formula; system; theory; remark; result
SiF* on Pt(111); 1.29 nm² of surface per periodic cell; r²SCAN+rVV10//rev-vdW-DF2; -; "mean formation energy per adsorbate (0.8 per nm², against HF(g), SiH4(g) and H2(g)) -3.87 eV; mean formation energy per adsorbate (2.3 per nm², against HF(g), SiH4(g) and H2(g)) -3.79 eV; mean formation energy per adsorbate (4.7 per nm², against HF(g), SiH4(g) and H2(g)) -3.73 eV"
adsorbed CH3O layer on N-terminated ε-phase TaN(10-11); 1.12 nm² of surface per periodic cell; RPBE//rev-vdW-DF2; not checked against measurements; "mean formation energy per adsorbate (0.9 per nm², against CH4(g), H2O(g) and H2(g)) -0.30 eV; mean formation energy per adsorbate (1.8 per nm², against CH4(g), H2O(g) and H2(g)) -0.40 eV; mean formation energy per adsorbate (3.6 per nm², against CH4(g), H2O(g) and H2(g)) -0.38 eV; mean formation energy per adsorbate (5.4 per nm², against CH4(g), H2O(g) and H2(g)) -0.19 eV; mean formation energy per adsorbate (6.3 per nm², against CH4(g), H2O(g) and H2(g)) -0.05 eV; mean formation energy per adsorbate (7.1 per nm², against CH4(g), H2O(g) and H2(g)) 0.06 eV"
SiF* on Mo(110); 1.12 nm² of surface per periodic cell; optB88-vdW//rev-vdW-DF2; at best metastable in rev-vdW-DF2; mean formation energy per adsorbate (14.3 per nm², against HF(g), SiH4(g) and H2(g)) -1.84 eV
an adlayer of atomic Br on Si-terminated C49-TiSi2(021) (axes a < c < b); 1.36 nm² cell; RPBE//rev-vdW-DF2; "not checked against measurements; the surface itself rearranges; may be far too high, as forms that rebuild the surface were set aside"; mean formation energy per adsorbate (10.3 per nm², against Br2(g)) -0.96 eV
adsorbed Cp layer on the Si-terminated CoSi2(111) surface; 1.12 nm² of surface per periodic cell; optB88-vdW//rev-vdW-DF2; "not checked against measurements; the surface itself rearranges; the thin slab's top layer has slid"; "mean formation energy per adsorbate (3.6 per nm², against CH4(g) and H2(g)) 5.52 eV; mean formation energy per adsorbate (5.4 per nm², against CH4(g) and H2(g)) 5.95 eV"
CHC adsorbed on Al-terminated γ-TiAl(110); 1.37 nm² of surface per periodic cell; optB88-vdW//rev-vdW-DF2; "not checked against measurements; the surface itself rearranges"; mean formation energy per adsorbate (8.8 per nm², against CH4(g) and H2(g)) 2.79 eV
SiH3 adsorbed on Si-terminated tetragonal MoSi2(112); 1.24 nm² of surface per periodic cell; rev-vdW-DF2; not checked against measurements; "mean formation energy per adsorbate (0.8 per nm², against SiH4(g) and H2(g)) -0.78 eV; mean formation energy per adsorbate (2.4 per nm², against SiH4(g) and H2(g)) -0.74 eV; mean formation energy per adsorbate (3.2 per nm², against SiH4(g) and H2(g)) -0.72 eV; mean formation energy per adsorbate (4.8 per nm², against SiH4(g) and H2(g)) -0.68 eV; mean formation energy per adsorbate (5.6 per nm², against SiH4(g) and H2(g)) -0.59 eV; mean formation energy per adsorbate (6.5 per nm², against SiH4(g) and H2(g)) -0.51 eV"
layer of surface-bound methylcyclopentadienyl groups on (211)-oriented iridium; 1.82 nm² of surface per periodic cell; rev-vdW-DF2; "not checked against measurements; a forced packing, past saturation"; "mean formation energy per adsorbate (3.8 per nm², against CH4(g) and H2(g)) 5.00 eV; mean formation energy per adsorbate (4.4 per nm², against CH4(g) and H2(g)) 5.77 eV"
adlayer of Me-amd on Ni/Si-terminated NiSi(010) (axes b < a < c); 1.16 nm² cell, Me-amd: N,N'-dimethylacetamidinate; RPBE//rev-vdW-DF2; not checked against measurements; "mean formation energy per adsorbate (0.9 per nm², against CH4(g), NH3(g) and H2(g)) 4.25 eV; mean formation energy per adsorbate (1.7 per nm², against CH4(g), NH3(g) and H2(g)) 4.42 eV; mean formation energy per adsorbate (2.6 per nm², against CH4(g), NH3(g) and H2(g)) 4.75 eV; mean formation energy per adsorbate (3.5 per nm², against CH4(g), NH3(g) and H2(g)) 5.29 eV"
Sc adlayer on the mixed Al/Sc-terminated Al3Sc(111) surface; 1.16 nm² of surface per periodic cell; rev-vdW-DF2; "not checked against measurements; lies above a mixture of thinner and denser layers in rev-vdW-DF2; the program warned about an electronic state"; "mean formation energy per adsorbate (3.4 per nm², against Sc(s)) 0.30 eV; mean formation energy per adsorbate (5.2 per nm², against Sc(s)) 0.25 eV"
an adlayer of atomic H on Si-terminated HfSi(210) (axes b < c < a); 1.07 nm² cell; RPBE//rev-vdW-DF2; not checked against measurements; "mean formation energy per adsorbate (16.8 per nm², against H2(g)) 0.04 eV; mean formation energy per adsorbate (20.6 per nm², against H2(g)) 0.10 eV"
overlayer of Ti atoms on TiSi(210) (Si termination, b < c < a); 0.97 nm² of surface per periodic cell; optB88-vdW//rev-vdW-DF2; "not checked against measurements; lies above a mixture of thinner and denser layers in rev-vdW-DF2; the program warned about an electronic state"; "mean formation energy per adsorbate (6.2 per nm², against Ti(s)) 0.64 eV; mean formation energy per adsorbate (8.2 per nm², against Ti(s)) 0.49 eV; mean formation energy per adsorbate (10.3 per nm², against Ti(s)) 0.41 eV; mean formation energy per adsorbate (12.3 per nm², against Ti(s)) 0.30 eV"
adsorbate layer of CHC on Mo5Si3(110) with Si termination; 1.01 nm² of surface per periodic cell; r²SCAN+rVV10//rev-vdW-DF2; "not checked against measurements; the surface itself rearranges"; "mean formation energy per adsorbate (7.0 per nm², against CH4(g) and H2(g)) 3.71 eV; mean formation energy per adsorbate (8.0 per nm², against CH4(g) and H2(g)) 3.79 eV; mean formation energy per adsorbate (9.0 per nm², against CH4(g) and H2(g)) 3.93 eV; mean formation energy per adsorbate (9.9 per nm², against CH4(g) and H2(g)) 4.04 eV; mean formation energy per adsorbate (11.9 per nm², against CH4(g) and H2(g)) 4.25 eV"
layer of F adatoms on the Al-terminated (110) surface of Al3Ta; 1.4 nm² of surface per periodic cell; r²SCAN+rVV10//rev-vdW-DF2; "not checked against measurements; the surface itself rearranges"; mean formation energy per adsorbate (10.8 per nm², against F2(g)) -4.57 eV
an adlayer of N(CH3)2 on Si-terminated NbSi2(10-12); 1.53 nm² cell; RPBE//rev-vdW-DF2; "not checked against measurements; the surface itself rearranges; a forced packing, past saturation; may be far too high, as forms that rebuild the surface were set aside"; mean formation energy per adsorbate (7.8 per nm², against CH4(g), NH3(g) and H2(g)) 4.36 eV
an adlayer of atomic N on Mo/N-terminated β-Mo2N(001); 1.08 nm² cell; rev-vdW-DF2; "not checked against measurements; lies above a mixture of thinner and denser layers in rev-vdW-DF2"; mean formation energy per adsorbate (3.7 per nm², against N2(g)) -1.21 eV